Calculated properties

When a vacancy of Ge next to interstitial F in diamond-cubic Ge (space group Fd-3m) (at the measured lattice, charge 0, spin 1/2, about Cs symmetry, nucleus: Ge with 4 Ge at 2.43 to 2.45 Å, 2.43 Å from the atom with the most spin) is calculated with r²SCAN on HSE06 geometries (remark: sensitive to the k-mesh; the isotropic part lacks core polarization), the isotropic ⁷³Ge hyperfine coupling a is -11.3 MHz and the axial ⁷³Ge hyperfine coupling b (A∥ = a + 2b) is -2.44 MHz.